VASP (PBE+U) gives the Be defect in 4e17 cm⁻³ doped Ga₂₀In₁₆N₃₆ of thickness 400 nm an energy of the defect level above the VB edge of 0.8178 eV, a log₁₀ of the Shockley-Read-Hall (SRH) carrier lifetime of -9.67 s, an open-circuit voltage (VOC) of 1.25 V and a power conversion efficiency (PCE) of 4.90 %.